Relaxed structures from a DFT study of these cases:
- C on O's site with added F near the interface of amorphous HfO2 on amorphous InGaZnO4
- C on O's site near the interface of amorphous HfO2 on amorphous InGaZnO4

They can include metastable forms and reference structures, such as a clean host or a free molecule. Learned potentials proposed many of the starting structures, and made any amorphous part.

A periodic cell (CGa20Hf40In20O159Zn20, charge +2), relaxed in r2SCAN:
260
Lattice="11 0 0 0 11 0 0 0 26.3517" pbc="T T T"
O 7.884 1.014 0.049
O 6.064 8.373 0.078
In 1.73 9.303 0.225
O 4.374 5.696 0.438
O 5.191 0.061 0.452
Ga 0.87 4.334 0.715
O 3.445 8.259 0.672
O 10.359 5.572 0.838
In 9.525 2.144 0.901
Zn 5.255 1.998 0.998
O 0.222 7.942 1.111
O 7.63 9.75 1.52
Zn 7.004 7.51 1.584
O 7.19 5.424 1.692
In 4.852 9.557 1.824
O 0.759 10.28 1.84
In 1.897 1.038 1.9
In 9.704 9.549 1.86
O 0.784 2.848 1.986
O 1.843 5.373 1.976
Zn 7.289 0.569 2.076
O 3.674 2.152 2.175
Ga 9.01 5.504 2.215
In 3.655 6.587 2.217
O 8.804 7.446 2.305
O 6.646 2.393 2.367
Ga 0.675 6.781 2.485
O 9.284 0.811 2.618
O 9.236 3.65 2.625
O 5.383 7.736 2.767
O 3.22 10.46 2.812
Zn 2.941 3.764 2.872
Zn 6.21 4.184 2.879
O 2.013 7.823 3.148
O 4.527 4.849 3.442
O 5.861 10.839 3.392
O 10.473 5.927 3.626
Ga 1.642 9.622 3.551
Zn 4.27 0.954 3.689
In 0.115 3.846 3.777
Zn 8.172 2.458 3.865
O 10.362 9.272 3.924
O 1.23 0.643 4.062
In 9.162 7.59 4.54
In 10.209 0.364 4.569
O 2.003 4.014 4.577
O 7.705 5.977 4.573
In 5.851 7.158 4.72
Ga 6.855 10.371 4.838
O 3.748 6.802 4.925
O 7.324 8.647 4.986
O 6.807 3.267 5.058
O 8.186 0.687 5.194
O 10.169 2.642 5.16
O 3.774 1.784 5.357
O 2.15 9.484 5.389
In 3.7 4.77 5.503
Ga 7.298 4.797 5.932
In 2.065 0.645 6.029
Ga 3.056 8.038 6.042
Zn 5.457 2.176 6.067
O 5.989 0.117 6.309
O 5.658 5.571 6.346
O 9.925 7.522 6.525
O 0.015 10.7 6.451
O 4.785 8.51 6.688
Zn 0.436 8.777 6.747
Ga 10.653 3.076 6.889
Ga 7.736 1.007 7.043
O 1.864 7.443 7.29
O 0.09 4.79 7.378
O 8.361 4.886 7.447
O 1.033 1.947 7.485
O 3.315 4.384 7.548
Ga 4.893 10.175 7.46
Ga 9.771 6.102 7.64
O 9.222 2.177 7.739
O 6.476 2.258 7.737
Zn 5.62 7.025 7.654
O 3.172 10.787 7.692
Zn 1.782 5.623 7.931
O 8.473 10.59 7.95
In 10.419 0.361 8.335
O 7.232 7.313 8.652
Zn 2.194 2.487 8.907
O 0.624 9.517 8.861
In 7.906 3.423 8.961
O 5.765 10.427 9.042
Ga 4.426 4.556 9.075
O 4.539 6.467 9.174
In 7.586 9.241 9.187
Ga 2.357 10.157 9.253
O 10.224 6.606 9.431
Zn 5.486 1.404 9.46
O 3.992 2.812 9.671
O 6.211 4.54 9.886
O 2.255 5.683 9.888
O 2.08 0.746 10.084
Ga 10.871 8.31 10.076
O 3.579 9.024 10.054
O 9.964 0.839 10.277
O 7.14 1.987 10.327
O 1.041 3.111 10.45
Ga 3.152 7.235 10.418
In 6.34 6.628 10.482
O 9.255 9.071 10.566
O 8.989 3.892 10.833
Ga 9.62 5.613 10.911
O 6.52 8.788 11.068
Zn 0.542 1.355 11.152
Ga 1.577 4.64 11.226
O 1.317 7.941 11.183
Ga 4.942 9.84 11.157
O 4.982 0.666 11.298
In 8.279 0.662 11.377
In 3.329 1.899 11.641
O 8.155 6.444 11.647
Zn 6.825 3.384 11.691
O 4.489 6.788 11.761
O 0.072 5.367 12.064
O 3.091 4.106 12.177
O 1.847 10.258 12.336
In 8.375 8.502 12.448
In 9.853 3.098 12.782
Ga 4.325 5.277 12.76
O 7.939 2.152 12.949
O 4.372 9.373 12.879
C 2.017 0.209 13.035
O 10.847 1.239 13.036
O 5.981 4.468 13.033
Ga 1.135 8.36 13.026
O 7.964 10.547 13.063
O 10.36 8.748 13.279
Zn 7.566 5.716 13.627
O 1.819 6.706 13.624
Zn 5.522 8.121 13.648
O 0.832 3.492 13.933
O 9.303 4.725 13.933
O 7.239 7.584 13.899
Zn 10.109 10.534 13.964
Hf 0.389 5.371 14.235
Zn 3.752 10.013 14.528
Hf 7.418 0.986 14.648
O 4.255 5.771 14.574
Hf 1.73 1.692 14.656
O 1.9 8.872 14.82
O 5.875 2.329 15.178
O 0.444 0.025 15.395
Hf 5.285 4.234 15.441
Hf 2.934 7.157 15.384
O 4.6 8.418 15.482
O 8.82 10.916 15.516
O 3.132 0.411 15.589
O 8.736 2.47 15.595
O 7.079 5.118 15.556
O 3.344 2.994 15.735
O 5.939 10.838 15.705
O 10.232 6.011 15.808
O 1.737 5.489 15.916
Hf 8.911 4.448 16.121
O 0.747 2.239 16.287
Hf 10.018 1.175 16.591
Hf 4.658 1.377 16.551
Hf 1.033 9.595 16.764
O 7.474 7.787 16.954
Hf 5.974 9.124 17.008
O 2.246 7.794 17.198
O 10.644 8.143 17.186
O 10.79 4.216 17.446
O 5.277 4.375 17.396
Hf 1.896 3.397 17.509
Hf 0.504 6.295 17.454
O 10.343 10.562 17.814
O 8.188 4.674 17.927
O 5.055 7.525 17.985
O 5.96 1.557 18.068
O 3.481 2.209 18.196
Hf 6.664 6.109 18.18
Hf 8.91 8.638 18.213
O 2.153 10.353 18.175
O 9.324 1.901 18.335
O 7.48 10.072 18.321
O 4.854 10.094 18.454
O 2.02 5.17 18.586
O 1.067 2.262 18.947
Hf 3.445 8.542 19.03
Hf 5.228 3.249 19.233
Hf 9.94 3.7 19.277
O 10.531 6.039 19.278
O 8.057 7.132 19.311
Hf 6.254 0.266 19.738
Hf 9.766 0.381 19.703
Hf 2.543 0.867 19.681
O 1.573 7.812 19.712
O 5.765 5.31 19.752
O 9.914 9.087 19.942
O 6.807 2.52 20.256
O 4.537 1.297 20.356
O 8.63 4.647 20.449
Hf 1.351 5.81 20.422
O 0.572 0.163 20.597
O 2.958 9.948 20.564
O 8.088 0.073 20.745
O 4.185 7.612 20.651
O 9.741 2.151 20.786
O 4.088 3.83 20.795
O 0.361 4.112 20.822
Hf 9.216 6.518 20.959
Hf 0.729 9.127 21.094
O 2.293 1.963 21.434
O 5.971 9.904 21.416
Hf 4.636 5.727 21.609
O 0.096 7.018 21.741
Hf 7.568 3.564 21.809
Hf 0.416 2.273 21.906
O 7.97 7.777 21.893
O 2.518 5.942 22.014
Hf 4.128 2.335 22.349
O 6.487 5.21 22.271
Hf 4.154 9.214 22.252
Hf 7.892 9.74 22.356
O 10.085 9.572 22.53
O 2.062 8.684 22.589
O 4.035 0.207 22.829
O 8.892 5.483 22.819
O 6.164 2.433 22.908
O 5.072 7.375 23.075
O 4.137 4.289 23.217
O 8.736 2.84 23.306
O 0.599 0.812 23.449
Hf 1.513 6.967 23.493
O 0.429 3.401 23.557
Hf 7.218 6.705 23.572
O 8.499 0.083 23.963
O 7.228 8.758 24.072
O 3.275 2.105 24.306
Hf 9.687 4.381 24.395
Hf 10.377 10.419 24.374
O 3.939 9.243 24.497
O 6.113 0.292 24.558
Hf 7.302 1.974 24.599
O 0.057 6.013 24.569
O 2.926 6.334 24.718
Hf 4.121 0.217 24.867
O 5.871 5.819 24.884
O 0.602 8.609 24.872
Hf 1.205 2.033 25.018
Hf 3.995 4.328 25.191
O 8.483 6.334 25.213
Hf 4.565 7.404 25.332
O 8.227 3.588 25.649
O 5.568 3.055 25.741
Hf 7.256 10.001 25.774
O 10.785 0.769 25.915
O 10.741 3.298 25.938
Hf 10.141 7.264 25.864
O 9.286 9.228 25.88
O 2.251 3.676 26.007
O 2.377 0.37 26.103
Zn 6.822 4.807 26.257

A periodic cell (CGa20Hf40In20O159Zn20, charge +2), relaxed in r2SCAN:
260
Lattice="11 0 0 0 11 0 0 0 26.3517" pbc="T T T"
O 7.863 1.015 0.057
O 6.035 8.376 0.126
In 1.72 9.301 0.242
O 4.351 5.689 0.434
O 5.162 0.077 0.458
Ga 0.872 4.325 0.736
O 3.428 8.249 0.675
O 10.354 5.564 0.845
In 9.505 2.169 0.892
Zn 5.217 2.012 1.015
O 0.223 7.931 1.134
O 7.617 9.77 1.544
Zn 6.96 7.498 1.635
O 7.168 5.431 1.713
In 4.843 9.56 1.827
O 0.747 10.291 1.849
In 1.884 1.053 1.896
In 9.694 9.556 1.865
O 0.749 2.842 1.994
O 1.821 5.354 2.036
Zn 7.262 0.591 2.079
O 3.65 2.177 2.212
Ga 8.999 5.514 2.215
In 3.644 6.57 2.217
O 6.633 2.429 2.329
O 8.784 7.454 2.301
Ga 0.676 6.797 2.528
O 9.256 0.871 2.641
O 9.236 3.676 2.636
O 5.331 7.747 2.817
O 3.216 10.471 2.81
Zn 6.189 4.199 2.939
Zn 2.976 3.773 2.995
O 2.021 7.837 3.178
O 5.846 10.873 3.41
O 4.516 4.898 3.513
O 10.45 5.945 3.645
Ga 1.653 9.644 3.572
Zn 4.236 0.959 3.716
Zn 8.175 2.452 3.819
In 0.119 3.871 3.784
O 10.321 9.306 3.928
O 1.256 0.637 4.084
In 9.093 7.626 4.516
In 10.225 0.398 4.582
O 7.614 6.018 4.563
O 1.993 3.995 4.675
In 5.755 7.157 4.786
Ga 6.834 10.382 4.855
O 6.813 3.277 4.997
O 7.257 8.649 5.003
O 3.668 6.753 5.063
O 8.194 0.672 5.215
O 10.23 2.653 5.186
O 3.778 1.806 5.398
O 2.144 9.501 5.424
In 3.633 4.741 5.701
Ga 7.265 4.806 5.896
Zn 5.505 2.143 6.039
In 2.068 0.64 6.086
Ga 2.999 8.043 6.127
O 5.994 0.096 6.351
O 5.606 5.495 6.412
O 9.915 7.596 6.46
O 10.991 10.787 6.494
O 4.754 8.461 6.762
Zn 0.398 8.869 6.756
Ga 10.739 3.1 6.907
Ga 7.841 1.015 7.051
O 8.405 4.954 7.342
O 0.15 4.827 7.39
O 1.785 7.504 7.366
Ga 9.845 6.147 7.53
Ga 4.901 10.141 7.498
O 1.097 1.955 7.574
O 9.298 2.208 7.745
O 6.581 2.285 7.657
Zn 5.496 6.922 7.756
O 3.202 10.815 7.762
O 3.24 4.381 7.851
Zn 1.778 5.729 8.148
O 8.544 10.665 8.094
In 10.48 0.48 8.458
O 7.176 7.288 8.652
Zn 2.374 2.689 8.818
In 7.926 3.538 8.854
O 0.685 9.668 8.856
O 5.855 10.396 9.043
In 7.709 9.169 9.178
Zn 5.687 1.377 9.348
O 4.51 6.383 9.345
O 10.246 6.819 9.292
Ga 2.438 10.158 9.354
Ga 4.412 4.457 9.513
O 4.17 2.56 9.63
O 6.278 4.542 10.008
O 3.764 9.002 9.952
O 1.951 6.063 10.081
Ga 10.989 8.43 10.059
O 7.299 2.096 10.232
O 1.233 3.183 10.362
O 2.357 0.54 10.507
O 10.069 0.922 10.484
O 9.157 4.061 10.475
In 6.393 6.651 10.53
Ga 3.225 7.318 10.532
O 9.366 9.095 10.634
Ga 9.675 5.793 10.715
Ga 5.128 9.875 11.019
Zn 0.795 1.433 11.12
O 6.692 8.817 11.079
O 1.435 8.409 11.204
In 8.157 0.623 11.312
Ga 1.69 4.667 11.304
O 5.552 0.643 11.358
O 3.605 4.419 11.393
O 8.214 6.437 11.629
Zn 6.744 3.328 11.669
In 3.737 1.7 11.752
O 10.984 5.312 11.93
O 4.649 6.959 11.898
In 9.809 3.324 12.348
In 8.563 8.462 12.526
Ga 4.401 5.342 12.74
O 4.414 9.559 12.713
O 8.078 2.175 12.885
O 0.213 1.886 13.02
Ga 1.166 8.402 13.041
O 6.065 4.486 13.055
O 8.467 10.563 13.062
O 1.629 4.252 13.344
O 10.467 7.659 13.304
O 1.024 10.355 13.276
Zn 5.502 8.171 13.416
O 2.099 6.822 13.464
Zn 10.281 0.184 13.584
Zn 7.661 5.78 13.58
O 7.231 7.64 13.84
O 9.438 4.686 13.917
Hf 0.24 5.843 14.031
Hf 1.923 2.562 14.144
Zn 3.784 10.284 14.299
C 1.828 10.7 14.275
O 4.187 5.564 14.566
Hf 7.767 1.066 14.75
O 1.562 8.606 15.041
O 6.032 2.293 15.113
O 4.576 8.318 15.209
O 1.266 0.194 15.323
O 9.533 0.266 15.345
Hf 5.497 4.221 15.33
Hf 2.956 7.088 15.382
O 7.171 5.246 15.503
O 3.412 2.876 15.586
O 0.75 2.698 15.694
O 8.781 2.555 15.784
O 1.657 5.496 15.835
O 10.219 6.119 15.811
O 6.617 10.792 15.76
Hf 8.983 4.523 16.115
O 4.068 10.706 16.158
Hf 4.829 1.425 16.563
Hf 5.702 9.187 16.734
Hf 10.387 1.505 16.759
Hf 1.044 9.493 16.878
O 7.321 8.016 17.003
Hf 1.962 3.42 17.29
O 5.366 4.292 17.299
O 2.209 7.703 17.261
O 10.608 8.137 17.337
O 10.739 4.129 17.431
Hf 0.503 6.287 17.434
O 10.547 10.689 17.716
O 4.867 7.409 17.762
O 8.181 4.774 17.901
O 5.993 1.499 18.112
O 3.536 2.307 18.139
Hf 6.585 6.173 18.127
O 1.074 1.905 18.239
Hf 8.835 8.675 18.234
O 2.304 10.192 18.21
O 9.29 1.943 18.352
O 1.997 5.087 18.517
O 5.141 9.856 18.612
O 7.922 10.399 18.615
Hf 3.479 8.463 19.017
Hf 5.232 3.253 19.205
Hf 9.788 3.766 19.277
O 10.5 5.991 19.266
O 7.985 7.169 19.293
Hf 2.551 0.788 19.605
Hf 9.597 0.352 19.658
O 5.703 5.341 19.68
O 1.589 7.761 19.744
Hf 6.283 0.207 19.827
O 9.926 9.051 19.95
O 4.515 1.257 20.313
O 6.799 2.542 20.252
Hf 1.322 5.751 20.384
O 0.52 0.181 20.499
O 8.54 4.708 20.471
O 0.394 3.972 20.639
O 2.947 9.944 20.575
O 4.207 7.592 20.663
O 9.675 2.17 20.768
O 4.107 3.814 20.782
O 8.068 0.165 20.983
Hf 9.181 6.565 20.951
Hf 0.72 9.141 21.067
O 2.24 1.972 21.275
O 5.964 9.878 21.485
Hf 4.613 5.712 21.607
O 0.079 6.948 21.724
Hf 7.535 3.539 21.83
Hf 0.366 2.197 21.862
O 7.944 7.781 21.917
O 2.486 5.898 21.98
Hf 4.084 2.315 22.311
O 6.458 5.199 22.263
Hf 4.133 9.203 22.263
Hf 7.882 9.742 22.438
O 10.094 9.539 22.55
O 2.037 8.658 22.58
O 3.997 0.207 22.819
O 8.874 5.475 22.818
O 6.108 2.419 22.899
O 5.047 7.36 23.091
O 4.101 4.274 23.202
O 0.602 0.779 23.425
O 8.672 2.827 23.351
O 0.373 3.369 23.496
Hf 1.492 6.937 23.465
Hf 7.203 6.683 23.579
O 8.501 0.026 24.034
O 7.204 8.712 24.133
O 3.228 2.1 24.268
Hf 9.657 4.38 24.403
Hf 10.392 10.389 24.391
O 3.927 9.248 24.499
O 6.102 0.268 24.554
Hf 7.238 1.984 24.636
O 0.047 5.998 24.571
O 2.919 6.327 24.698
Hf 4.101 0.224 24.863
O 5.857 5.801 24.894
O 0.598 8.591 24.891
Hf 1.179 2.042 24.986
Hf 3.974 4.33 25.175
O 8.482 6.305 25.218
Hf 4.553 7.404 25.334
O 5.537 3.028 25.719
O 8.212 3.582 25.695
Hf 7.256 9.994 25.799
O 10.773 0.78 25.899
O 10.742 3.312 25.923
Hf 10.142 7.244 25.883
O 9.288 9.209 25.92
O 2.239 3.671 26.003
O 2.362 0.377 26.101
Zn 6.813 4.818 26.282

A periodic cell (CGa20Hf40In20O159Zn20, charge +3, net moment 1 μB), relaxed in r2SCAN:
260
Lattice="11 0 0 0 11 0 0 0 26.3517" pbc="T T T"
O 7.869 1.037 0.073
O 6.039 8.379 0.123
In 1.731 9.285 0.229
O 5.201 0.077 0.442
O 4.417 5.652 0.428
Ga 0.848 4.337 0.687
O 3.436 8.229 0.668
O 10.316 5.545 0.814
In 9.544 2.127 0.89
Zn 5.247 2.01 1.001
O 0.216 7.902 1.175
O 7.623 9.754 1.545
Zn 6.975 7.51 1.609
O 7.157 5.421 1.746
In 4.847 9.571 1.799
In 1.888 1.032 1.863
In 9.701 9.526 1.885
O 0.781 10.245 1.863
O 0.754 2.84 1.957
O 1.815 5.381 1.956
Zn 7.289 0.591 2.07
O 3.647 2.176 2.159
Ga 9.002 5.497 2.177
In 3.663 6.554 2.152
O 6.601 2.4 2.415
O 8.741 7.419 2.399
O 9.294 0.798 2.612
O 9.207 3.649 2.625
Ga 0.699 6.787 2.573
Zn 2.889 3.781 2.845
O 5.324 7.755 2.79
O 3.237 10.488 2.791
Zn 6.162 4.193 2.945
O 2.081 7.769 3.262
O 5.833 10.882 3.393
O 4.46 4.85 3.474
Ga 1.702 9.621 3.548
O 10.438 5.918 3.646
Zn 4.265 1.027 3.679
In 0.071 3.827 3.749
Zn 8.148 2.492 3.879
O 10.371 9.253 3.942
O 1.26 0.657 4.055
In 10.229 0.368 4.537
O 1.939 4.022 4.552
In 9.125 7.59 4.575
In 5.832 7.355 4.742
Ga 6.856 10.47 4.824
O 7.493 6.093 4.922
O 7.353 8.762 4.957
O 6.798 3.336 5.067
O 8.199 0.75 5.194
O 10.186 2.643 5.175
O 3.933 6.658 5.258
O 3.794 1.935 5.371
O 2.284 9.527 5.359
In 3.65 4.581 5.543
In 2.09 0.661 6.014
Zn 5.522 2.182 6.086
Ga 3.068 8.038 6.06
Ga 7.203 4.761 6.153
O 5.981 0.164 6.322
O 0.046 10.693 6.407
O 9.909 7.539 6.535
O 4.82 8.549 6.708
Zn 0.411 8.792 6.747
Ga 10.71 3.116 6.881
Ga 7.801 1.03 7.045
O 5.556 5.063 6.993
O 1.835 7.515 7.279
O 0.104 4.826 7.434
O 1.074 1.948 7.485
O 8.415 4.872 7.543
Ga 4.877 10.223 7.473
O 3.133 4.368 7.605
Zn 5.542 7.013 7.647
O 9.297 2.175 7.728
Ga 9.776 6.134 7.666
O 3.162 10.839 7.714
O 6.585 2.279 7.758
Zn 1.765 5.737 8.013
O 8.489 10.588 7.953
In 10.44 0.371 8.277
Zn 2.387 2.799 8.622
O 7.17 7.353 8.629
Ga 4.777 4.492 8.737
O 0.613 9.597 8.857
In 8.062 3.376 9.047
O 5.761 10.45 9.057
O 4.545 6.363 9.208
In 7.561 9.263 9.197
Ga 2.349 10.193 9.287
O 10.155 6.771 9.447
Zn 5.675 1.412 9.457
O 4.201 2.809 9.487
O 6.368 4.494 9.937
O 3.628 9.014 9.931
O 2.031 6.02 9.961
Ga 10.84 8.46 10.131
O 10.055 0.922 10.23
O 1.311 3.317 10.213
O 2.243 0.691 10.306
O 7.319 1.907 10.4
Ga 3.258 7.272 10.408
In 6.36 6.586 10.46
O 9.205 9.243 10.66
Zn 0.64 1.659 10.763
O 9.133 3.936 10.839
Ga 9.621 5.707 10.891
O 6.48 8.808 11.084
Ga 4.922 9.913 11.07
Ga 1.59 4.791 11.219
O 5.13 0.717 11.343
O 1.246 8.268 11.263
In 3.51 2.007 11.444
In 8.507 0.577 11.474
O 8.134 6.478 11.643
Zn 6.862 3.312 11.737
O 4.536 6.791 11.794
O 0.036 5.396 12.064
O 3.005 4.134 12.263
In 8.29 8.476 12.456
O 4.095 9.427 12.685
O 0.608 10.445 12.704
O 0.429 1.643 12.848
In 9.862 3.316 12.848
Ga 4.322 5.267 12.784
O 8.122 2.127 12.971
O 5.986 4.448 13.066
Ga 1.044 8.53 13.082
C 1.076 0.486 13.18
O 8.182 10.511 13.236
Zn 5.293 8.156 13.41
O 1.834 6.834 13.566
O 10.229 8.13 13.598
Zn 7.462 5.837 13.73
O 7.018 7.681 13.869
O 9.16 4.901 13.981
O 0.618 3.8 14.104
Hf 0.204 5.756 14.24
Zn 3.514 10.167 14.304
Hf 1.959 2.183 14.533
O 4.273 5.834 14.571
Hf 7.491 1.001 14.725
Zn 9.72 9.676 14.678
O 1.87 8.964 14.831
O 5.987 2.402 15.182
Hf 2.915 7.215 15.33
O 4.513 8.552 15.314
O 3.173 0.645 15.37
Hf 5.337 4.303 15.434
O 0.153 10.769 15.442
O 8.87 2.435 15.546
O 3.412 3.191 15.604
O 7.079 5.264 15.709
O 5.922 10.902 15.692
O 1.612 5.677 15.835
O 8.647 10.862 15.849
O 10.115 6.095 15.946
Hf 8.956 4.436 16.148
O 0.9 2.102 16.174
Hf 4.707 1.442 16.488
Hf 10.096 1.137 16.629
Hf 5.841 9.065 16.796
Hf 1.077 9.625 16.825
O 7.496 8.045 16.93
O 2.259 7.825 17.188
O 10.652 8.208 17.209
O 10.8 4.152 17.393
O 5.285 4.259 17.383
Hf 0.525 6.356 17.479
Hf 1.829 3.354 17.578
O 4.998 7.394 17.751
O 8.208 4.623 17.946
O 10.507 10.608 17.973
O 5.917 1.471 18.073
O 3.465 2.204 18.13
Hf 6.65 6.078 18.127
O 2.371 10.392 18.106
O 9.328 1.943 18.324
Hf 8.929 8.712 18.264
O 5.107 9.893 18.504
O 2.013 5.158 18.553
O 7.913 10.376 18.686
O 1.052 2.204 18.937
Hf 3.487 8.504 19.002
Hf 5.22 3.198 19.212
O 8.005 7.134 19.224
Hf 9.88 3.767 19.274
O 10.526 5.989 19.255
Hf 9.603 0.456 19.717
Hf 2.552 0.832 19.678
O 5.765 5.282 19.688
O 1.577 7.796 19.676
Hf 6.302 0.24 19.823
O 9.904 8.756 20.052
O 6.818 2.489 20.223
O 4.518 1.278 20.333
Hf 1.356 5.791 20.427
O 8.606 4.723 20.463
O 2.97 9.923 20.534
O 0.465 0.119 20.589
O 4.22 7.571 20.594
O 9.667 2.24 20.788
O 4.088 3.809 20.773
O 0.392 4.079 20.78
Hf 9.211 6.627 20.913
O 8.077 0.193 21.026
Hf 0.692 9.101 21.096
O 2.269 1.93 21.427
O 5.964 9.878 21.434
Hf 4.659 5.699 21.586
Hf 7.599 3.524 21.779
O 0.128 6.957 21.752
Hf 0.388 2.258 21.884
O 7.909 7.783 21.889
O 2.545 5.93 22
Hf 4.147 9.198 22.239
Hf 4.118 2.323 22.334
O 6.499 5.173 22.252
Hf 7.878 9.736 22.442
O 2.056 8.665 22.576
O 10.069 9.511 22.583
O 4.025 0.193 22.818
O 8.916 5.518 22.82
O 6.159 2.42 22.885
O 5.055 7.355 23.051
O 4.139 4.272 23.197
O 8.722 2.836 23.327
O 0.574 0.799 23.446
O 0.423 3.388 23.528
Hf 1.53 6.939 23.482
Hf 7.241 6.67 23.555
O 8.51 0.038 24.056
O 7.206 8.714 24.134
O 3.271 2.1 24.298
Hf 9.668 4.401 24.392
Hf 10.395 10.396 24.4
O 6.124 0.279 24.546
O 3.953 9.233 24.485
Hf 7.274 1.996 24.61
O 0.091 5.993 24.591
O 2.951 6.316 24.721
Hf 4.127 0.211 24.853
O 5.887 5.815 24.871
O 0.619 8.588 24.895
Hf 1.196 2.033 24.991
Hf 3.983 4.315 25.166
O 8.507 6.337 25.213
Hf 4.592 7.402 25.294
O 5.561 3.04 25.727
O 8.2 3.617 25.652
Hf 7.268 10.003 25.796
O 10.812 0.76 25.94
O 10.729 3.289 25.91
Hf 10.164 7.248 25.875
O 9.305 9.21 25.937
O 2.239 3.678 25.994
O 2.386 0.346 26.094
Zn 6.782 4.808 26.293
